{"formula": "thallium arsenic selenide (Tl₃AsSe₃)", "sg": "R3m", "case": "(112̄0)-oriented surface, 9.8 Å film", "xc": "DFT-PBEsol", "average nearest-neighbor distance [Å]": 2.663, "film thickness t from the outermost nuclear positions [Å]": 8.553, "separation of the closest pair of atoms [Å]": 2.378}
{"formula": "In3P2As", "sg": "P3m1", "case": "(11-20) surface, 8.4 Å film", "xc": "DFT-PBEsol", "average nearest-neighbor distance [Å]": 2.540, "film thickness t from the outermost nuclear positions [Å]": 7.079, "separation of the closest pair of atoms [Å]": 2.514}